Simulation summary

Measurements on NiVFeO4 (spinel, Fd-3m) find a saturation moment per atom of 0.1 μB. NiVFeO4 [#9] was studied in PBE+U, where its net magnetic moment μ equals 0.00 Bohr magnetons per atom.